[Ti(H3SiO4)(OH)5]2- (solvent: water) (octahedral, singlet, ligand bound by 1 O, protonated at O ×3; ligand, in any protonation state: silicate) was studied in B3LYP-D4/C-PCM with no outer waters, where its bond length r(O-H) at the H bearing the most positive charge equals 0.968 angstrom, its zero-point energy equals 292.6 kJ/mol and its coordination number of Ti equals 6.

the reaction SiHCl* → SiH* + Cl* on Si-terminated tetragonal WSi2(112) was studied in harmonic transition-state theory on RPBE//rev-vdW-DF2 (remark: a lower minimum than the products' lies just after the saddle), where its log10 kb (s⁻¹ per site, unit coverages) at 300 °C equals 7.1.

Within r2SCAN, an O atom (bonded to 3 Ga; 3.41 Å from the defect) at an O vacancy holding two H (charge +2; as one H on metal and a hydroxyl; the missing O was bonded to 3 Ga; nearest metals Ga at 1.8 Å, Ga at 1.8 Å, Ga at 2.6 Å, Ga at 3.1 Å and Ga at 3.5 Å) in Ga2O3 with an amorphous structure (remark: such values missed their lab check; a learned potential made the glass) is found to have a nuclear quadrupole coupling constant C_Q of ¹⁷O of 5.16 MHz and a ηQ of 0.47.

Within ωB97X-D3(BJ), the transition state of the gas-phase reaction HfCp2Cl2 + SiH3OH → Hf(OSiH3)CpCl2 + CpH (singlet path; second reactant: a molecular model of a lone silanol, in its smallest model; surface modeled: silica) is found to have a Hf-C distance (breaking bond) of 2.57 angstrom, a Mayer bond order of the breaking Hf–C bond of 0.74, a H-O distance (breaking bond) of 1.28 angstrom, a Mayer bond order of the breaking H–O bond of 0.32, a r(Hf–O) for the bond being formed of 2.09 angstrom and a Mayer bond order (MBO) of the Hf–O bond being formed of 0.63.

Within r2SCAN ΔSCF on r2SCAN+rVV10 geometries, an N atom (bonded to C and N, and to Cu of the surface) of intact adsorbed 1,2,4-triazole on uncovered (111) face of copper (adsorption density 1.14 nm⁻²) (remark: not checked against measurements) is found to have a core-level N 1s binding-energy shift (relative to N bonded to C and N in gaseous triazole, after adding the adsorbate-free surface's work function) of -0.66 eV, an initial-state part of the N 1s shift (relative to N bonded to C and N in gaseous triazole, after adding the adsorbate-free surface's work function) of 2.15 eV and a final-state (screening) part of the N 1s shift (relative to N bonded to C and N in gaseous triazole, after adding the adsorbate-free surface's work function) of -2.81 eV.

Within rev-vdW-DF2, CH3CHCHCH2/Ir(111) is found to have a smallest bond length between C of the adsorbate and Ir of the surface of 2.13 angstrom and a max. C-C bond length (adsorbate) of 1.51 angstrom.

Ag_Ru at the (0001) I1 stacking fault in Ru (P63/mmc) was studied in r2SCAN (remark: this method missed its lab check; the reference site may not be converged), where its Δγ per 1% of sites (dilute random solution estimate) equals -19.1 mJ/m².

surface decomposition of MoOBr4* to MoBr4* + O* on the Si termination of tetragonal-phase MoSi2(112) was studied in harmonic transition-state theory on r2SCAN+rVV10//rev-vdW-DF2 (remark: the same calculation in rev-vdW-DF2 missed its lab check on barriers; a lower path, on which other bonds change too, may exist; only an estimate, as no saddle converged), where its log10 kb (s⁻¹ per site, unit coverages) at 300 °C equals 7.6 and its log10 γ at 300 °C, γ = reaction probability per gas-surface collision equals 0.0.

a perovskite-type SrTiO3/BaZrO3 superlattice with (111) interfaces (alternating 3 and 1 cation planes, zero stress) was studied in PBEsol (remark: not checked against measurements), where its formation energy relative to 0.75 perovskite SrTiO3 + 0.25 perovskite BaZrO3 equals 106.6 meV per formula unit.

the gas-phase oxygen transfer Ru(dmbd)(CO)2 + N2O → RuO(dmbd)(CO)2 + N2 (dmbd: 2,3-dimethylbutadiene) was studied in ωB97M-V//ωB97X-D3(BJ) (remark: this method missed its lab check on transition metals' reaction enthalpies), where its ΔH_rxn at 298 K equals -92.1 kJ/mol, its reaction Gibbs energy ΔrG at 100 °C and 1 bar equals -93.9 kJ/mol, its reaction Gibbs energy ΔrG at 200 °C and 1 bar equals -94.4 kJ/mol, its reaction Gibbs energy ΔrG at 300 °C and 1 bar equals -95.0 kJ/mol and its reaction Gibbs energy ΔrG at 400 °C and 1 bar equals -95.6 kJ/mol.

HF adsorbate on the unpassivated Ta-terminated θ-TaN(0001) surface (coverage 1.12 per nm², reacted: split into F (on Ta) and H (on Ta), 1 F-H bond opened) was studied in r2SCAN+rVV10 (remark: this method missed its lab check; the surface is metastable, as it has a lower form), where its reaction energy for chemisorption from the gas, with reaction at the surface (negative = exothermic) equals -3.89 eV.

interstitial carbon close to the interface of SiO2 with the (1-100) face of 4H-SiC (0.9 Å into the 4H-SiC from interface 1, bonded to 3 C at charge +2, bonded to 3 C + 1 Si at charge -4, Fermi level at the VBM of 4H-SiC, against graphite) was studied in HISS (remark: one site in one model; includes a wider rearrangement of the stack; the defect moves or rebonds away from this site; not converged with the cell's size; an unsure charge correction; not checked against measurements), where its E^f (q = -2) equals 8.91 eV, its E^f (q = -3) equals 11.96 eV and its E^f (q = -4) equals 15.55 eV.

amorphous indium zinc oxide (5:1 In:Zn) with one O replaced by Cl (at an O site originally bonded to Zn at 2.04 Å, In at 2.27 Å, In at 2.32 Å, In at 2.43 Å, In at 2.53 Å, Fermi level at the conduction band minimum, against ½Cl2 and ½O2) was studied in r2SCAN (remark: a learned potential made the glass; not checked against measurements; one site in one model; in a larger cell the conduction band may take its electrons), where its defect formation energy E^f[X^q] for q = -1 equals 3.50 eV.

Within HSE06, H_ad–Co_W complex, free-standing 2H-phase WS2 single layer (remark: such sites, shapes and spins missed their lab check) is found to have a minimum Co–S distance for defect charge -2 of 2.19 angstrom, a net atomic charge of Co from Bader analysis, charge state -2 of 0.59 e, a minimum H–S distance for defect charge -2 of 1.35 angstrom, a vertical distance of H above the outermost atomic plane, charge -2 of 1.10 angstrom and a net atomic charge of H from Bader analysis, charge state -2 of -0.04 e.

Within CCSD(T)//ωB97X-D3(BJ), the gas-phase dissociative electron attachment e⁻ + nOctSH → CH3CH2CH2CH2CH2CH2CH2CHSH + H⁻ (parent molecule: 1-octanethiol) (remark: not checked against measurements) is found to have a thermodynamic threshold (T = 0 K) of 3.25 eV.

rhombohedral PrAlO3 was studied in r2SCAN+rVV10 (remark: this method missed its lab check; 4f levels left out), where its computed bandgap energy equals 4.43 eV.

CaCu4In (F-43m) was studied in RPBE (remark: not checked against measurements), where its total Fermi surface area, summed over both spins equals 25.6 Å⁻², its average Fermi velocity equals 6.25 ×10⁵ m/s and its density of states at the Fermi level equals 0.506 states/(eV atom).

Within r2SCAN-D4/SMD//B3LYP-D4 with no outer waters, the aqueous conversion of [Ta(C4H5NO4)(OH)3] (distorted octahedral, singlet, ligand bound by 1 amine N and 2 carboxyl O) to [Ta(C4H6NO4)(OH)4(H2O)] (octahedral, singlet, ligand bound by 1 carboxyl O, protonated at amine N) (balanced by liquid water; ligand, in any protonation state: L-aspartate) (remark: not checked against measurements) is found to have a standard Gibbs energy change (ΔG°, 25 °C) of 10.6 kJ/mol.

Within r2SCAN+rVV10, one W atom on free-standing nanoporous graphene with a pore made by removing one carbon hexagon, its 6 rim atoms replaced by O (remark: this method missed its lab check) is found to have an Eb at the lowest-energy site, relative to the free atom (positive = bound) of 0.92 eV, an ETS − E_free atom for penetration through the sheet of 0.08 eV, a relative energy of the deepest site (zero: W atom in its bulk) of 7.44 eV, an energy relative to bulk W at the transition state for passing through of 8.44 eV, an energy at the most stable site relative to an adatom on the pristine sheet of -0.32 eV and an energy difference between the penetration transition state and an adatom on the pristine sheet, positive if the transition state is higher of 0.67 eV.

(Gd, Nb) co-doped monoclinic Hf0.5Zr0.5O2 (P21/c) with 12.5% Gd and 12.5% Nb on the cation sites (σ = 0, single SQS configuration, Hf12Zr12Gd4Nb4O64) was studied in PBEsol, where its direction-averaged clamped-strain static permittivity equals 21.4, its lowest principal static κ at fixed strain equals 17.1, its intermediate principal static dielectric constant at constant strain equals 22.4 and its maximum principal static dielectric constant, strain-clamped equals 24.8.

Within ωB97M-V//ωB97X-D3(BJ), gaseous WCl5⁻ (triplet, anion of: tungsten pentachloride) (remark: the singlet is spin-contaminated, so the true gap is probably about twice this) is found to have a singlet–triplet splitting ΔEST (singlet minus triplet, no ZPE) of 0.34 eV.

Within r2SCAN+rVV10, the reaction C2H2(g) → C2H2* (addition to dangling bonds; one C atom bonds to each site) at two neighbouring atoms of a step's edge (bare Si and bare Si) on stepped silicon (001)-(2×1) surface, nonrebonded SB edge structure, all other surface sites capped by H (surface supercell of 4.73 nm²) is found to have a distance between C and Si at the transition state, the shorter of two bonds the reaction forms of 1.91 angstrom, a TS bond distance C-Si, longer of the two bonds formed in the reaction of 3.13 angstrom and a lower limit of the transition-state imaginary frequency of 463 cm⁻¹.

wurtzite AlN with In on 8.33% of the cation sites ((0001) film at +3% biaxial strain, one quasi-random Al44In4N48 cell) was studied in LDA (remark: the same calculation in r2SCAN+rVV10 missed its lab check), where its high-frequency dielectric constant perpendicular to the c axis equals 4.77 and its high-frequency relative permittivity ε∞ along c equals 4.93.

7L MoS2 (AbA BcB CaC AbA BcB CaC AbA) (site order: bottom to top, uppercase = anion) was studied in LDA (remark: not checked against measurements), where its interlayer gap d between layers 1 and 2 from the bottom, measured between facing atomic planes equals 2.891 angstrom, its interlayer gap d between layers 2 and 3 from the bottom, measured between facing atomic planes equals 2.895 angstrom, its interlayer gap d between layers 3 and 4 from the bottom, measured between facing atomic planes equals 2.895 angstrom, its interlayer gap d between layers 4 and 5 from the bottom, measured between facing atomic planes equals 2.895 angstrom, its interlayer gap d between layers 5 and 6 from the bottom, measured between facing atomic planes equals 2.894 angstrom and its interlayer gap d between layers 6 and 7 from the bottom, measured between facing atomic planes equals 2.892 angstrom.

Within HSE06-D3(BJ)//r2SCAN+rVV10, the reaction [C4H10O3P]H* + Hf(NMe2)4 → [C4H10O3P]Hf(NMe2)3* + HNMe2 (Hf(NMe2)4 = tetrakis(dimethylamido)hafnium) at a full inhibitor layer of butylphosphonic acid (bound by BuPO3H2 + OH* → PC4H10O3* + H2O; 3.4 per nm²) on amorphous TiO2 with 4.1 OH per nm² (1.46 nm² cell) (remark: not checked against measurements; from a constrained structure, not a true saddle; one patch of a glass that a learned potential made) is found to have a transition-state level, with the zero of energy at the separated reactants of -1.11 eV.

Within binary-encounter-Bethe (BEB) theory on Hartree-Fock orbitals with an ωB97M-V threshold, gaseous WCp(NO) (name: (cyclopentadienyl)(nitrosyl)tungsten) (remark: not checked against measurements; its ionization threshold is unsure; Hartree-Fock's electronic state may differ from DFT's; a ground state's spin is unsure; spin-contaminated) is found to have an electron-impact TICS at 50 eV of 17.0 Å², an electron-impact TICS at 70 eV of 18.1 Å², an electron-impact TICS at 100 eV of 17.8 Å², an electron-impact TICS at 200 eV of 14.4 Å², an electron-impact TICS at 500 eV of 8.57 Å² and an electron-impact TICS at 1000 eV of 5.23 Å².

HCHO on the Si/Ti-terminated C54 TiSi2(131) surface (a < b < c setting) was studied in detailed balance with unit sticking on RPBE//rev-vdW-DF2 (remark: the same calculation in rev-vdW-DF2 missed its lab check on binding energies), where its log₁₀ of the desorption rate coefficient in s⁻¹ at 200 °C equals 0.5, its log₁₀ of the desorption rate coefficient in s⁻¹ at 300 °C equals 3.4 and its log₁₀ of the desorption rate coefficient in s⁻¹ at 400 °C equals 5.4.

a pair of neutral P and Ar atoms in vacuum (lowest-energy electronic solution found, head-on encounter, energy as ECM) was studied in scalar-relativistic PBE0 (remark: not checked against measurements), where its r_min(E = 1 eV) equals 2.440 angstrom, its r_min(E = 3 eV) equals 1.895 angstrom, its r_min(E = 10 eV) equals 1.506 angstrom, its r_min(E = 30 eV) equals 1.236 angstrom, its r_min(E = 100 eV) equals 0.954 angstrom and its r_min(E = 300 eV) equals 0.668 angstrom.

Within B2GP-PLYP-D3(BJ)//ωB97X-D3(BJ), the gas-phase ion-pair formation e⁻ + Si(NMe2)(OMe) → Si(NMe2)⁺ + OCH3⁻ + e⁻ (remark: not checked against measurements) is found to have a thermodynamic threshold (T = 0 K) of 9.41 eV.

Within scalar-relativistic r2SCAN, an isolated pair of neutral Au and Tl atoms (lowest electronic state found) is found to have a HOMO level at 0.45 Å separation of -3.66 eV, a HOMO level at 0.5 Å separation of -4.57 eV, a HOMO level at 0.6 Å separation of -2.07 eV, a HOMO level at 0.7 Å separation of -3.09 eV, a HOMO level at 0.8 Å separation of -3.82 eV and a HOMO level at 0.9 Å separation of -5.13 eV.

Within scalar-relativistic Hartree-Fock, a pair of neutral Ga and Cd atoms in vacuum (pair energy minus the sum of the isolated-atom energies, lowest state found) (remark: not checked against measurements) is found to have an interaction energy ΔE_int at 0.3 Å of 9227.4 eV, an interaction energy ΔE_int at 0.35 Å of 6173.9 eV, an interaction energy ΔE_int at 0.4 Å of 4323.4 eV, an interaction energy ΔE_int at 0.45 Å of 3112.6 eV, an interaction energy ΔE_int at 0.5 Å of 2214.6 eV and an interaction energy ΔE_int at 0.6 Å of 1184.4 eV.

fluorine interstitial in low-density a-InGaZnO4 with a density of 5.24 g cm⁻³ (mean over 3 sites with 2 In + 1 Ga around the defect's anion, Fermi level at the conduction band minimum, against ½F2) was studied in HSE06 (remark: a learned potential made the glass; not checked against measurements), where its defect formation energy E^f[X^q] for q = -1 equals -2.91 eV.